- SrRu2O6 (P-31m), +1.6% biaxial strain in the (10-10) plane: DFT (PBEsol) cell volume per atom 13.7 Å³/atom
- Ta$_2$GaC (#160): HSE06 hybrid DFT lowest zone-center optical phonon frequency (negative if imaginary) 109.3 cm^-1
- PoAlGaSe$_4$ (#82): r2SCAN meta-GGA m$_h$* (harmonic average over directions) 0.833 mₑ
- Ba5AsP7 (Cm): mTASK calculated minimum direct band gap 2.248 eV